Calculated properties

Compound & Symmetry & System & Theory & Energy of formation [eV] \\
\hline
orthorhombic Ag2 Ga1 Sn1 Sr1 & Imm2 & neutral Ag$_{\mathrm{Ga}}$, 25-atom cell, μ$_i$ = μ$_i$(pure element) & PBEsol & 0.63 \\